rev-vdW-DF2 run on CH3CCHC(CH2)O adsorbed on the Mo(321) surface finished: nearest surface Mo distance from adsorbate C = 2.17 Å, nearest surface Mo distance from adsorbate O = 2.15 Å, longest C-C bond length in the adsorbate = 1.52 Å, d_C–O of the adsorbed species = 1.38 Å